According to r²SCAN, CoPtNi6Si8 (#6) (-1% biaxial strain in the (001) plane) has a volume per atom of 12 Å³/atom.
According to PBEsol, YPd (#221) (remark: doubtful: two programs disagree under PBEsol) has a DOS within ~0.2 eV of EF of 0.598 states/eV per atom, a mean carrier speed at the Fermi energy of 7.260 10⁵ m/s and a total-energy difference E − E_Cmcm of 33.80 meV/atom.
At the BEEF-vdW level, Bi3RuFe2O9 (#12) shows a net magnetization of 0.6 μB per atom.
At the HSE06 level, Y4NiGa3 (Imm2) (on the lattice of Y4PtGa3) shows a DOS within ~0.2 eV of EF of 0.575 states/eV per atom.
At the MACE-MPA-0 (machine-learned potential) level, AuCu2Al (#123) shows a heat of formation of -0.2 eV per atom.
At the PBEsol level, KNa2AsO4 (#23) (on the lattice of KAg2AsO4) shows a Debye characteristic temperature from elastic data of 357.5 K.
At the PBEsol level, Ta5VCr2 (I4/mmm) (+4.5% biaxial strain in the (110) plane) shows a DOS within ~0.2 eV of EF of 1.177 states/eV per atom, a strain-induced change in total energy of 48.55 meV/atom and a mean biaxial stress (tension positive) of 11.87 GPa.
According to r²SCAN-L, InScPt2Ga2 (P-3m1) has a calculated band gap of 0.0 eV.
At the WC level, Mo2N (P42/mnm) shows a DOS within ~0.2 eV of EF of 0.722 states/eV per atom.
At the PBEsol level, Ti2NbVSi4 (Pmmm) (-3% biaxial strain in the (010) plane) shows a volume per atom of 14 Å³/atom.
According to PBEsol, TaNb6 (#139) has a volume per atom of 18 Å³/atom.
According to PBEsol, AuSn2Bi (#11) has a DOS within ~0.2 eV of EF of 0.501 states/eV per atom.
At the PET-OMAD-S+D3(BJ) (machine-learned potential) level, Ag2LiSbTe4 (I-42m) shows an elastic tensor component C44 of 13.04 GPa, a polycrystalline Poisson's ratio ν (Hill average) of 0.374, an aggregate compressional wave velocity VP of 2.958 km s⁻¹, a shear sound speed (polycrystalline) of 1.327 km s⁻¹ and a Debye characteristic temperature from elastic data of 142.8 K.
According to PBEsol, Nb8In (#139) (remark: without LO-TO splitting) has a highest-frequency Γ mode without LO–TO splitting of 235 cm-1.
According to HSE06, lithium tetrachlorogallate (#82) (at 2 GPa) has a calculated lowest direct band-gap energy E_dir of 6.211 eV.
At the r²SCAN level, Ti4VGa3 (#139) shows a calculated band gap of 0.0 eV.